DFT results

Q: What does r²SCAN give for NaAgHgSiTe4 [I-4, no. 82] (remark: doubtful: two programs disagree under PBEsol)?
A: The hole mass (harmonic mean over directions) is 0.440 m_e.

Q: What does SevenNet-0 (machine-learned potential) give for Sc2SnP [R-3m]?
A: The elastic constant C44 is 18.23 GPa, the Poisson's ratio (Hill average) is 0.399, the longitudinal speed of sound in a polycrystal is 5.069 km/s, the transverse speed of sound in a polycrystal is 2.075 km/s and the elastic Debye temperature is 250.3 K.

Task: estimate the HSE06 result for PbGeSi2O8 [Immm].
Answer: calculated band gap 3.4 eV

Task: estimate the r²SCAN+D3(BJ) result for Cs2SnCl5I [I4mm, no. 107].
Answer: energy of formation -1.8 eV/atom

Task: estimate the HSE06 result for Ta2VC2Si [I4mm, no. 107].
Answer: volume 13 Å³/atom

Q: What does LDA give for PtAgCu3 [R3m, no. 160]?
A: The density of states within about 0.2 eV of the Fermi level is 0.329 states/eV per atom.

Q: What does PBEsol give for Fe2Ga2Ge [P-3m1, no. 164] (remark: not the ground state; without LO-TO splitting)?
A: The top optical phonon is 285 cm-1.

Task: estimate the B3PW91 result for Sr2AuSb [Amm2, no. 38] (remark: doubtful).
Answer: calculated smallest direct gap 0.534 eV

Task: estimate the PBEsol result for Ga6AlP5As2 [R3m] (remark: without LO-TO splitting).
Answer: top optical phonon 443 cm-1

Q: What does DD-r²SCANH give for BiGaO3 [Pcca] (+2.4% uniaxial strain along [001])?
A: The calculated smallest direct gap is 3.842 eV.

Q: What does r²SCAN give for Ta3Cu [P4/mmm]?
A: The volume is 16 Å³/atom.

Q: What does r²SCAN give for Sr2Fe2OS2Cl2 [I4/mmm, no. 139] (+2% uniaxial strain along [001])?
A: The mean transverse strain is -0.312 %.